Simulation summary

formula	symmetry	method	formation energy [eV per atom]	experiment
rhombohedral SrCaMg₂Au₄	R3̄m, No. 166	r2SCAN meta-GGA	-0.7	-
tetragonal LiTl₂AgTe₄	I4̄, No. 82	r2SCAN+rVV10	-0.3	-
monoclinic FrCuHfSe₃	P2₁/m, No. 11	r2SCAN+rVV10	-1.3	-
orthorhombic Ga₃AlBr₆	Cmc2₁, No. 36	r2SCAN+rVV10	-0.8	-
NaB(OH)4	P212121	r2SCAN meta-GGA	-1.6	NaB(OH)4 (P-1): formation enthalpy = -378 kcal/mol (298 K)
rhombohedral Cs₃NaCe₃Te₈	R3̄m, No. 166	r2SCAN+rVV10	-1.3	-
monoclinic CsCrPuCl₆	C2, No. 5	r2SCAN+U+rVV10	-2.0	-
Y3Au7Sn3	P63/m	r2SCAN meta-GGA	-0.7	-
hexagonal Pr₅Zr₃Ni₁₆As₁₂	P6̄2m, No. 189	r2SCAN meta-GGA	-0.9	-
Ni6Sn2B	Fm-3m	r2SCAN meta-GGA	-0.2	-
hexagonal LuOs₃B₂	P6/mmm, No. 191	r2SCAN meta-GGA	-0.4	-
tetragonal Ba₂AgAl₄Si₃	P4̄m2, No. 115	r2SCAN meta-GGA	-0.3	-
C9H10BrNO	Cc	r2SCAN+rVV10	-0.1	-
MgGeSe3	P21/m	r2SCAN+rVV10	-0.7	-
orthorhombic CeGdS₃	Pnma, No. 62	r2SCAN meta-GGA	-2.4	-
orthorhombic NbRu₆Al₅	Cmmm, No. 65	r2SCAN meta-GGA	-0.7	-
Hf6N	P-31c	r2SCAN meta-GGA	-0.6	-
Na4Sr3As4	Immm	r2SCAN+rVV10	-0.9	-
La2Al2GeS8	Cmc21	r2SCAN meta-GGA	-1.6	-
orthorhombic Na₂ZrGeS₅	Cmc2₁, No. 36	r2SCAN meta-GGA	-1.2	-
triclinic C₁₁H₁₄Cl₂N₂Sn	P1̄, No. 2	r2SCAN+rVV10	-0.2	-
tetragonal TaNb₂Al₂	P4/mbm, No. 127	r2SCAN meta-GGA	-0.3	-
Ba2SrY2Cu2PtO10	C2/m	r2SCAN+U	-2.5	-
orthorhombic BaPtBiAs	Cmcm, No. 63	r2SCAN+rVV10	-0.9	-
trigonal PbMnTeO₆	P312, No. 149	r2SCAN+U	-1.5	-
orthorhombic RbNp₂Cl₁₁	Ibam, No. 72	r2SCAN+U	-1.8	-
hexagonal AuInS₂	P6₃/mmc, No. 194	r2SCAN meta-GGA	-0.5	-
RuAsPo	P21/c	r2SCAN meta-GGA	-0.3	-
tetragonal Ca₄TlPb₃	P4/mmm, No. 123	r2SCAN meta-GGA	-0.6	-
monoclinic C₁₁H₈N₄	P2₁/m, No. 11	r2SCAN+rVV10	0.1	-
rhombohedral K₂Cd(CO₃)₂	R3̄m, No. 166	r2SCAN meta-GGA	-1.7	-
D03 Fe₃Co	-	r2SCAN meta-GGA	-0.1	-